Ca4Al2Si2O11 (#5) by r2SCAN -> bulk elastic modulus 153 GPa
BaIrAl4Si2 (#123) by r2SCAN -> bulk elastic modulus 96 GPa
BaAc6Sb4Te2Se (#139) by r2SCAN+rVV10 -> bulk elastic modulus 53 GPa
Ni3RhPt2 (#123) by r2SCAN -> bulk elastic modulus 234 GPa
ScNi2P2 (#164) by r2SCAN -> bulk elastic modulus 141 GPa
LiIrPd3CdZn2 (#67) by r2SCAN -> bulk elastic modulus 144 GPa
NiFe2InTe3 (#12) by r2SCAN -> bulk elastic modulus 36 GPa
Ta41Si23 (#89) by r2SCAN -> bulk elastic modulus 227 GPa
CsRbSiTe3 (#14) by r2SCAN+rVV10 -> bulk elastic modulus 12 GPa
Hg3O2(SO4) (P31) by r2SCAN+rVV10 -> bulk elastic modulus 69 GPa
Ba12MoSn4P11 (#1) by r2SCAN+rVV10 -> bulk elastic modulus 39 GPa
NaGe3P3 (Pnma) by r2SCAN+rVV10 -> bulk elastic modulus 39 GPa
K4Ag2Se (#122) by r2SCAN+rVV10 -> bulk elastic modulus 14 GPa
Ti2Ge3N (#194) by PBEsol -> bulk elastic modulus 110 GPa
Zr7TiNi8CAs7 (#6) by PBEsol -> bulk elastic modulus 173 GPa
ScCo3Al6Si2 (#191) by r2SCAN -> bulk elastic modulus 128 GPa